First-principles data

HfN4Ti2W in Pmm2, no. 25 by GGA-PBEsol → lowest Γ-point phonon frequency excluding acoustic modes (imaginary reported as negative) 140.8 cm-1, EPC constant λ 0.425, average distance an electron travels between collisions at 300 K 4.693 nm